HSE06 gives K2Zn3O4 (potassium zinc oxide) (C2/c, no. 15) a computed direct band gap of 3.12 eV.
HSE06 predicts that LiCr4Rh(CO)20(C2HNF2)3(CN)F2 (P1, no. 1) has a computed direct band gap of 1.93 eV.
HSE06 predicts that LaO12RbSi2Te2 (C2, no. 5) has a computed direct band gap of 4.50 eV.
HSEsol predicts that AsBi3Se3 (P21/m, no. 11) has a computed direct band gap of 0.72 eV, a density of 7.62 g/cm3 and a decomposition energy (negative if stable) of 48 meV/atom.